First-principles data

adsorbed PH3 on bare Ru(10-10), coverage 1.09 × 10¹⁴ cm⁻², molecular state
functional: rev-vdW-DF2
remark: the same calculation in r2SCAN+rVV10 missed its lab check; at best metastable, as a reacted form is lower in r2SCAN+rVV10
binding energy to the surface (negative if bound): -1.71 eV

GaN(0001) with NH2 on three of every four top Ga atoms and NH3 on the fourth, with adsorbed Mo(CO)6, coverage 0.95 × 10¹⁴ cm⁻², molecular state
functional: ωB97M-V//r²SCAN+rVV10
remark: not checked against measurements; the slab has an unscreened polarization field
binding energy to the surface (negative if bound): -0.50 eV